First-principles data

Calculations on a (11-20) film of ZrWC2 (about 9 Å thick (on the ordered crystal's own axes), with Mo for the outermost W) with LDA yield a workfunction of 3.58 eV. With HSE06, we obtain for HfSnO₄ in Cmmm a calculated largest gap near EF of 4.033 eV and a calculated ε(lowest unoccupied) − ε(highest occupied) of 4.033 eV.